DFT results

formula & symmetry & system & theory & remark & result \\
\hline
vanadium monoxide & P4/nmm, #129 & +1.5% shear strain between [100] and [001] & r²SCAN & - & near-Fermi-level density of states (DOS, window half-width ≈ 0.2 eV) 0.624 states/eV per atom; Fermi velocity averaged over the Fermi surface 3.854 10⁵ m/s; elastic strain energy -1.050 meV/atom; shear stress -1.966 GPa \\
InNi2Ag & P6_3/mmc, #194 & on the lattice of MgNi2In & HSE06 & - & near-Fermi-level density of states (DOS, window half-width ≈ 0.2 eV) 0.363 states/eV per atom \\
Hf2C & P-3m1, #164 & - & HSE06 & - & near-Fermi-level density of states (DOS, window half-width ≈ 0.2 eV) 0.500 states/eV per atom; Fermi velocity averaged over the Fermi surface 4.222 10⁵ m/s \\
Cu2MgBa & R-3m, #166 & on the lattice of BaMgAu2 & r2SCAN+rVV10+SOC & - & near-Fermi-level density of states (DOS, window half-width ≈ 0.2 eV) 0.543 states/eV per atom; Fermi velocity averaged over the Fermi surface 5.599 10⁵ m/s \\
BaAlGaSn2 & I-4m2 & - & LDA & - & near-Fermi-level density of states (DOS, window half-width ≈ 0.2 eV) 0.438 states/eV per atom \\
Hf4Al2CN & P-3m1 & - & MS-PBEl & - & near-Fermi-level density of states (DOS, window half-width ≈ 0.2 eV) 0.354 states/eV per atom \\
Al2InBaGe & Imm2, #44 & - & PBEsol & - & near-Fermi-level density of states (DOS, window half-width ≈ 0.2 eV) 0.372 states/eV per atom; isotropically averaged Drude plasma energy 4.181 eV; directionally averaged resistivity–mean free path product 21.13 10⁻¹⁶ Ω m² \\
AlHf2 & I4/mmm, #139 & - & LDA & - & near-Fermi-level density of states (DOS, window half-width ≈ 0.2 eV) 0.502 states/eV per atom; Fermi velocity averaged over the Fermi surface 5.042 10⁵ m/s; Voigt–Reuss–Hill shear modulus 40.77 GPa; E_VRH 110.2 GPa; elastic modulus C11 158.6 GPa; elastic modulus C12 88.66 GPa \\
AuCaGe & P-6m2, #187 & on the lattice of BaAuGe & r²SCAN & - & near-Fermi-level density of states (DOS, window half-width ≈ 0.2 eV) 0.453 states/eV per atom; Fermi velocity averaged over the Fermi surface 6.761 10⁵ m/s \\
BaInGa3 & I-4m2 & +1% biaxial strain in the (001) plane & HSE06 & - & near-Fermi-level density of states (DOS, window half-width ≈ 0.2 eV) 0.229 states/eV per atom; elastic strain energy 1.227 meV/atom; mean in-plane stress (negative in compression) 0.813 GPa \\
Fe3GeAl2 & P4/mmm & - & HSE03 & doubtful: the cell isn't fully relaxed & near-Fermi-level density of states (DOS, window half-width ≈ 0.2 eV) 0.450 states/eV per atom; spin polarization near EF -54.18 %; maximum site-projected spin moment 2.762 μB \\
Ti4WC5 & P-6m2, #187 & - & optB86b-vdW & - & near-Fermi-level density of states (DOS, window half-width ≈ 0.2 eV) 0.451 states/eV per atom \\
TiNiSi4 & R-3m & - & LDA & - & near-Fermi-level density of states (DOS, window half-width ≈ 0.2 eV) 0.343 states/eV per atom \\
GaRh2Ge & Fm-3m, #225 & - & HSE06 & - & near-Fermi-level density of states (DOS, window half-width ≈ 0.2 eV) 0.765 states/eV per atom; Fermi velocity averaged over the Fermi surface 3.209 10⁵ m/s; elastic modulus C11 51.75 GPa; elastic modulus C12 283.6 GPa; elastic modulus C44 34.80 GPa \\
Ag2W2NbTa3 & Pmm2, #25 & on the lattice of Ta3NbW2Ru2 & OFR2 & - & near-Fermi-level density of states (DOS, window half-width ≈ 0.2 eV) 0.830 states/eV per atom \\
SrMg4Sc & F-43m & +1.6% uniaxial strain along [110] & WC & - & near-Fermi-level density of states (DOS, window half-width ≈ 0.2 eV) 0.867 states/eV per atom; elastic strain energy 1.274 meV/atom; tension-positive uniaxial stress 0.897 GPa \\
NbPd4 & I4/m & - & vdW-DF2 & - & near-Fermi-level density of states (DOS, window half-width ≈ 0.2 eV) 0.831 states/eV per atom \\
Sc3Zr & Pmm2 & - & HSE06 & - & near-Fermi-level density of states (DOS, window half-width ≈ 0.2 eV) 1.289 states/eV per atom; Fermi velocity averaged over the Fermi surface 2.477 10⁵ m/s \\
PtTiSe3Te & P3m1, #156 & on the lattice of HfPtSe3Te & LDA & - & near-Fermi-level density of states (DOS, window half-width ≈ 0.2 eV) 0.490 states/eV per atom \\
SnRh7 & Fm-3m, #225 & - & r2SCAN-L & doubtful & near-Fermi-level density of states (DOS, window half-width ≈ 0.2 eV) 1.047 states/eV per atom \\
AlPt3Sc2 & R-3m, #166 & - & HSE06 & - & near-Fermi-level density of states (DOS, window half-width ≈ 0.2 eV) 0.379 states/eV per atom \\
SrCaPt3Zn & R3m & at 5 GPa & AM05 & - & near-Fermi-level density of states (DOS, window half-width ≈ 0.2 eV) 0.272 states/eV per atom \\
PdNiSn4 & P4/mmm & at 4 GPa & HSE06 & - & near-Fermi-level density of states (DOS, window half-width ≈ 0.2 eV) 0.317 states/eV per atom \\
PdNb2Si2 & Immm, #71 & +0.75% uniaxial strain along [100] & HSE06 & - & near-Fermi-level density of states (DOS, window half-width ≈ 0.2 eV) 0.223 states/eV per atom; elastic strain energy 0.636 meV/atom; tension-positive uniaxial stress 1.838 GPa \\
WPtRu & P4/nmm & - & PBEsol & - & near-Fermi-level density of states (DOS, window half-width ≈ 0.2 eV) 0.574 states/eV per atom; Voigt–Reuss–Hill shear modulus 143.4 GPa; E_VRH 372.9 GPa; elastic modulus C11 636.3 GPa; elastic modulus C12 92.90 GPa; elastic modulus C13 206.3 GPa \\
AlCoBa2 & R3m, #160 & - & r2SCAN+rVV10 & - & near-Fermi-level density of states (DOS, window half-width ≈ 0.2 eV) 1.120 states/eV per atom; Fermi velocity averaged over the Fermi surface 2.048 10⁵ m/s \\
ScGeSe3 & Cmc2_1, #36 & - & HSE06 & - & near-Fermi-level density of states (DOS, window half-width ≈ 0.2 eV) 0.186 states/eV per atom \\
CuRuHf2 & Fm-3m, #225 & +0.8% uniaxial strain along [110] & PBEsol & - & near-Fermi-level density of states (DOS, window half-width ≈ 0.2 eV) 0.732 states/eV per atom; Fermi velocity averaged over the Fermi surface 3.813 10⁵ m/s; elastic strain energy 0.432 meV/atom; tension-positive uniaxial stress 1.063 GPa \\
Mo2V5 & I4/mmm, #139 & on the lattice of Ta5Mo2 & LDA & - & near-Fermi-level density of states (DOS, window half-width ≈ 0.2 eV) 1.702 states/eV per atom \\
WTaRuNi & Pmmm & - & LDA & - & near-Fermi-level density of states (DOS, window half-width ≈ 0.2 eV) 0.717 states/eV per atom; Fermi velocity averaged over the Fermi surface 4.929 10⁵ m/s \\
ZrSn2S4Te2 & P3m1, #156 & - & HSE06 & - & near-Fermi-level density of states (DOS, window half-width ≈ 0.2 eV) 0.141 states/eV per atom \\
IrScSi3 & I4mm, #107 & - & PBEsol+SOC & - & near-Fermi-level density of states (DOS, window half-width ≈ 0.2 eV) 0.317 states/eV per atom \\